Calculated properties

adsorbate-free Ru (0001) facet, surface Ru atom (bonded to 9 Ru, and to B and Cl of the adsorbate; 0.1 Å above the adsorbate-free surface's top heavy atom; one of 3 alike) beside the adsorbed product of the step BCl3 → BCl2* + Cl*, coverage 0.99 per nm²
functional: r2SCAN+rVV10
remark: the product may have lower forms
minimum Ru–Ru bond length: 2.59 Å
upper end of the Ru–Ru bond-length range: 2.84 Å
surface–adsorbate Ru–B bond length: 2.19 Å
surface–adsorbate Ru–Cl bond length: 2.49 Å